Q: What does r²SCAN+SOC give for the (10-10) surface of Y3GeTe2 [P-3m1] (11.0 Å film)?
A: The density of states within about 0.2 eV of the Fermi level is 0.426 states/eV per atom.

Task: estimate the r²SCAN+SOC result for Ta2WMo3N4 [P4mm, tetragonal].
Answer: density of states within about 0.2 eV of the Fermi level 0.287 states/eV per atom

Task: estimate the r²SCAN result for a (110)-oriented NbNi surface [P4/mmm, tetragonal] (thickness t = 3.8 Å).
Answer: density of states within about 0.2 eV of the Fermi level 1.079 states/eV per atom

Task: estimate the r²SCAN+SOC result for Ag3Te [P63/mmc].
Answer: density of states within about 0.2 eV of the Fermi level 0.151 states/eV per atom

Q: What does PBEsol give for a (110)-oriented In3Te surface [Pnma, orthorhombic] (thickness t = 8.8 Å) (remark: doubtful)?
A: The density of states within about 0.2 eV of the Fermi level is 0.245 states/eV per atom.

Task: estimate the PBEsol result for HfRuCoAl [F-43m, cubic] (remark: doubtful).
Answer: density of states within about 0.2 eV of the Fermi level 0.111 states/eV per atom

Q: What does WC give for the (10-10) surface of Y2SnC [P63/mmc] (12.4 Å film) (remark: doubtful)?
A: The density of states within about 0.2 eV of the Fermi level is 0.496 states/eV per atom.

Q: What does MS1 give for a (100)-oriented TaSi2C3 surface [I-4m2, tetragonal] (thickness t = 4.8 Å)?
A: The density of states within about 0.2 eV of the Fermi level is 0.375 states/eV per atom.

Q: What does LDA give for the (11-20) surface of LaY2ScIn4 [R-3m] (13.1 Å film)?
A: The density of states within about 0.2 eV of the Fermi level is 0.886 states/eV per atom.

Task: estimate the r²SCAN result for a (110)-oriented Ta4Al5 surface [I4/mmm, tetragonal] (thickness t = 12.5 Å).
Answer: density of states within about 0.2 eV of the Fermi level 0.433 states/eV per atom

Q: What does rev-vdW-DF2 give for a (110)-oriented NbRh2Al3 surface [P4/mmm, tetragonal] (thickness t = 4.2 Å)?
A: The density of states within about 0.2 eV of the Fermi level is 0.451 states/eV per atom.

Q: What does HSE06 give for a (110)-oriented film of Ta4WRu (thickness of about 9 Å, with substitution of the outermost Ru by Fe)?
A: The density of states within about 0.2 eV of the Fermi level is 0.465 states/eV per atom.

Task: estimate the r²SCAN result for a (101)-oriented Zr2Sn surface [I4/mmm, tetragonal] (thickness t = 13.8 Å).
Answer: density of states within about 0.2 eV of the Fermi level 0.718 states/eV per atom

Task: estimate the r²SCAN result for the (11-20) surface of Nb2VWC3 [R3m] (4.6 Å film).
Answer: density of states within about 0.2 eV of the Fermi level 0.695 states/eV per atom

Task: estimate the r²SCAN result for MnFe2Ge [F-43m].
Answer: density of states within about 0.2 eV of the Fermi level 0.568 states/eV per atom, mean Fermi velocity 4.101 10⁵ m/s, spin polarisation near the Fermi level -32.77 % and largest spin moment on one atom 3.440 μB

Task: estimate the r²SCAN+rVV10 result for a (111)-oriented Ca2Rh6B surface [Fm-3m, cubic] (thickness t = 18.7 Å).
Answer: density of states within about 0.2 eV of the Fermi level 0.696 states/eV per atom

Q: What does LDA give for a (100)-oriented TiMo6 surface [Fmmm, orthorhombic] (thickness t = 7.8 Å)?
A: The density of states within about 0.2 eV of the Fermi level is 0.997 states/eV per atom.

Task: estimate the r²SCAN+SOC result for BaIr [P63/mmc, hexagonal].
Answer: density of states within about 0.2 eV of the Fermi level 1.306 states/eV per atom

Q: What does N12 give for the (110) surface of Pt3Pd2 [I4/mmm] (7.8 Å film)?
A: The density of states within about 0.2 eV of the Fermi level is 1.804 states/eV per atom.

Task: estimate the r²SCAN+D3(BJ) result for an atomically thin sheet of AuBi2F12 [P-1, triclinic] (1 ML).
Answer: density of states within about 0.2 eV of the Fermi level 0.243 states/eV per atom

Task: estimate the r²SCAN result for a (110)-oriented film of MgZrAg (slab thickness of about 12 Å, indexed in the ordered cell, Ag atoms nearest the surface replaced with Au).
Answer: density of states within about 0.2 eV of the Fermi level 0.617 states/eV per atom

Q: What does r²SCAN give for a (100)-oriented Nb8In surface [I4/mmm, tetragonal] (thickness t = 19.7 Å)?
A: The density of states within about 0.2 eV of the Fermi level is 1.018 states/eV per atom.

Task: estimate the HISS result for Y3Ni2AuIn3 [P-62m, hexagonal].
Answer: density of states within about 0.2 eV of the Fermi level 0.445 states/eV per atom

Q: What does r²SCAN give for the (010) surface of PtAg [Pmmn] (9.4 Å film) (remark: doubtful: the cells may differ in a second way, such as a distortion that only some of them made, so their differences needn't come from the stated change)?
A: The density of states within about 0.2 eV of the Fermi level is 0.557 states/eV per atom.

Task: estimate the r²SCAN+SOC result for a (10-10)-oriented Ta2Mo2CN surface [P-3m1, trigonal] (thickness t = 13.4 Å).
Answer: density of states within about 0.2 eV of the Fermi level 0.653 states/eV per atom

Task: estimate the PBEsol result for a (11-20)-oriented Au2Cu2Sn3Bi surface [P3m1, trigonal] (thickness t = 8.6 Å) (remark: doubtful).
Answer: density of states within about 0.2 eV of the Fermi level 0.428 states/eV per atom

Q: What does PBEsol give for a (010)-oriented Y6GeTe3Se2 surface [C2/m, monoclinic] (thickness t = 18.6 Å)?
A: The density of states within about 0.2 eV of the Fermi level is 0.506 states/eV per atom.

Q: What does HSE12s give for a (10-10)-oriented Sc3Ru3BP2 surface [P-62m, hexagonal] (thickness t = 11.3 Å)?
A: The density of states within about 0.2 eV of the Fermi level is 0.299 states/eV per atom.

Q: What does LDA give for CaAgGe2 [P21/m]?
A: The density of states within about 0.2 eV of the Fermi level is 0.240 states/eV per atom.

Task: estimate the r²SCAN result for a (001)-oriented film of NiCu3 (approximately 13 Å in thickness, {10-10}-oriented in the parent hexagonal frame, silver in place of the outermost copper).
Answer: density of states within about 0.2 eV of the Fermi level 0.415 states/eV per atom

Task: estimate the PBEsol result for a (001)-oriented RhPt2Bi4 surface [C2/m, monoclinic] (thickness t = 18.2 Å).
Answer: density of states within about 0.2 eV of the Fermi level 0.536 states/eV per atom

Q: What does SG4 give for the (001) surface of Nb4O5 [P42/nmc] (9.6 Å film)?
A: The density of states within about 0.2 eV of the Fermi level is 0.386 states/eV per atom.